hexagonal LiIr (P-6m2); RPBE + Boltzmann transport (remark: the same calculation in r2SCAN missed its lab check); phonon-limited electron mean free path at 295 K along the a axis, calculated as ρλ divided by the phonon-limited resistivity: 8.14 nm; electron mean free path λ along c at 295 K, from the ρλ product and the phonon-limited resistivity: 5.67 nm; current-weighted electron mean free path along the a axis at 295 K: 8.90 nm; c-axis electron mean free path at 295 K (current-weighted average): 8.80 nm
rhombohedral Y2Rh3Ge (R-3m); RPBE + Boltzmann transport (remark: the same calculation in r2SCAN missed its lab check); phonon-limited electron mean free path at 295 K along the a axis, calculated as ρλ divided by the phonon-limited resistivity: 4.67 nm; electron mean free path λ along c at 295 K, from the ρλ product and the phonon-limited resistivity: 4.63 nm; current-weighted electron mean free path along the a axis at 295 K: 5.56 nm; c-axis electron mean free path at 295 K (current-weighted average): 5.00 nm
δ-Ni3Sb, with lattice parameters ordered a < b; r2SCAN + Boltzmann transport (remark: this method missed its lab check); phonon-limited electron mean free path at 295 K along the a axis, calculated as ρλ divided by the phonon-limited resistivity: 7.71 nm; b-axis electron mean free path at 295 K, ρλ/ρ_ph: 7.54 nm; electron mean free path λ along c at 295 K, from the ρλ product and the phonon-limited resistivity: 7.57 nm; current-weighted electron mean free path along the a axis at 295 K: 8.14 nm; electron mean free path along [010], weighted by contribution to the current, at 295 K: 8.17 nm; c-axis electron mean free path at 295 K (current-weighted average): 8.03 nm
tetragonal Pd5AgP (P4/mmm); r2SCAN + spin-orbit coupling + Boltzmann transport (remark: the same calculation in r2SCAN missed its lab check); phonon-limited electron mean free path at 295 K along the a axis, calculated as ρλ divided by the phonon-limited resistivity: 14.2 nm; electron mean free path λ along c at 295 K, from the ρλ product and the phonon-limited resistivity: 11.7 nm; current-weighted electron mean free path along the a axis at 295 K: 15.3 nm; c-axis electron mean free path at 295 K (current-weighted average): 12.9 nm
tetragonal TiPt8 (I4/mmm); r2SCAN + Boltzmann transport (remark: this method missed its lab check); phonon-limited electron mean free path at 295 K along the a axis, calculated as ρλ divided by the phonon-limited resistivity: 6.15 nm; electron mean free path λ along c at 295 K, from the ρλ product and the phonon-limited resistivity: 6.18 nm; current-weighted electron mean free path along the a axis at 295 K: 7.77 nm; c-axis electron mean free path at 295 K (current-weighted average): 7.73 nm
tetragonal YRh2Si2 (I4/mmm); PBEsol + Boltzmann transport (remark: the same calculation in r2SCAN missed its lab check); phonon-limited electron mean free path at 295 K along the a axis, calculated as ρλ divided by the phonon-limited resistivity: 8.13 nm; electron mean free path λ along c at 295 K, from the ρλ product and the phonon-limited resistivity: 10.2 nm; current-weighted electron mean free path along the a axis at 295 K: 10.0 nm; c-axis electron mean free path at 295 K (current-weighted average): 11.0 nm
orthorhombic ScGe2 (Cmcm); r2SCAN + Boltzmann transport (remark: this method missed its lab check); phonon-limited electron mean free path at 295 K along the a axis, calculated as ρλ divided by the phonon-limited resistivity: 6.72 nm; b-axis electron mean free path at 295 K, ρλ/ρ_ph: 6.11 nm; electron mean free path λ along c at 295 K, from the ρλ product and the phonon-limited resistivity: 7.16 nm; current-weighted electron mean free path along the a axis at 295 K: 7.18 nm; electron mean free path along [010], weighted by contribution to the current, at 295 K: 6.67 nm; c-axis electron mean free path at 295 K (current-weighted average): 7.50 nm
Ti3SiC2 (P63/mmc); RPBE + Boltzmann transport (remark: the same calculation in r2SCAN missed its lab check); phonon-limited electron mean free path at 295 K along the a axis, calculated as ρλ divided by the phonon-limited resistivity: 9.13 nm; electron mean free path λ along c at 295 K, from the ρλ product and the phonon-limited resistivity: 6.59 nm; current-weighted electron mean free path along the a axis at 295 K: 10.3 nm; c-axis electron mean free path at 295 K (current-weighted average): 7.37 nm